Computed values

- amorphous SiO2 with 4.1 OH per nm², reaction (O)2Zr(C5H5)(NMe2)* + H2O → (O)2Zr(C5H5)(OH)* + HNMe2 (co-reactant's ligand exchange; following O-H* + ZrCp(NMe2)3 → O-Zr(C5H5)(NMe2)2* + HNMe2 and then O-H* + O-Zr(C5H5)(NMe2)2* → (O)2Zr(C5H5)(NMe2)* + HNMe2; the grafted Zr is bonded to two O of the surface), 1.45 nm² cell: transition-state theory on r2SCAN+rVV10 (remark: this method missed its lab check on barriers; a higher saddle may lie on the way; one patch of a glass that a learned potential made; the reference surface relaxed to a lower form) log10 of the rate of crossing the barrier in s⁻¹ (from the gas at 1 Torr, per free site, 100 °C) 3.5, log10 of the rate of crossing the barrier in s⁻¹ (from the gas at 1 Torr, per free site, 200 °C) 3.2, log10 of the rate of crossing the barrier in s⁻¹ (from the gas at 1 Torr, per free site, 300 °C) 2.9, log10 of the rate of crossing the barrier in s⁻¹ (from the gas at 1 Torr, per free site, 400 °C) 2.8, log10 of the rate constant of crossing the barrier in s⁻¹ (from the adsorbed state, 100 °C) 4.1, log10 of the rate constant of crossing the barrier in s⁻¹ (from the adsorbed state, 200 °C) 5.5
- slab of Si(110) whose top-layer atoms are each capped with one F, etch step (*Si)(*SiF)SiF2 + H2O(g) → (*Si)SiF2(OH) + *SiHF (H2O breaking the Si-Si chain bond; once the site has reacted with 1 F2), lateral cell size: 1.25 nm²: transition-state theory on HSE06-D3(BJ)//r2SCAN+rVV10 (remark: r2SCAN+rVV10 missed its lab check on barriers) log10 of the rate of crossing the barrier in s⁻¹ (from the gas at 1 Torr, per free site, 25 °C) -18.6, log10 of the rate of crossing the barrier in s⁻¹ (from the gas at 1 Torr, per free site, 250 °C) -9.8, log10 of the rate of crossing the barrier in s⁻¹ (from the gas at 1 Torr, per free site, 600 °C) -5.1, log10 of the rate constant of crossing the barrier in s⁻¹ (from the adsorbed state, 25 °C) -14.4, log10 of the rate constant of crossing the barrier in s⁻¹ (from the adsorbed state, 250 °C) -3.3, log10 of the rate constant of crossing the barrier in s⁻¹ (from the adsorbed state, 600 °C) 2.7
- β-Si3N4(10-10) with 4.5 NH2 and 4.5 NH per nm², etch step (*N)2Si(OH)2 + H2O(g) → (*N)Si(OH)3 + *NH (H2O breaking the Si-N back bond; once the site has reacted with 1 H2O), 1.32 nm² cell: transition-state theory on r2SCAN+rVV10 (remark: this method missed its lab check on barriers; a lower path may exist) log10 of the rate of crossing the barrier in s⁻¹ (from the gas at 1 Torr, per free site, 250 °C) -13.7, log10 of the rate of crossing the barrier in s⁻¹ (from the gas at 1 Torr, per free site, 600 °C) -7.4, log10 of the rate constant of crossing the barrier in s⁻¹ (from the adsorbed state, 25 °C) -25.5, log10 of the rate constant of crossing the barrier in s⁻¹ (from the adsorbed state, 250 °C) -9.5, log10 of the rate constant of crossing the barrier in s⁻¹ (from the adsorbed state, 600 °C) -1.0
- Ge(100)-(2×1):H, one H per surface dimer atom, reaction Ge-H* + AlMe3 → Ge-Me* + AlHMe2 (ligand's swap with surface hydrogen), 1.28 nm² simulation cell: transition-state theory on ωB97M-V//r2SCAN+rVV10 (remark: not checked against measurements) log10 of the rate of crossing the barrier in s⁻¹ (from the gas at 1 Torr, per free site, 100 °C) -10.2, log10 of the rate of crossing the barrier in s⁻¹ (from the gas at 1 Torr, per free site, 200 °C) -8.2, log10 of the rate of crossing the barrier in s⁻¹ (from the gas at 1 Torr, per free site, 300 °C) -6.9, log10 of the rate of crossing the barrier in s⁻¹ (from the gas at 1 Torr, per free site, 400 °C) -6.0, log10 of the rate constant of crossing the barrier in s⁻¹ (from the adsorbed state, 100 °C) -5.1, log10 of the rate constant of crossing the barrier in s⁻¹ (from the adsorbed state, 200 °C) -1.5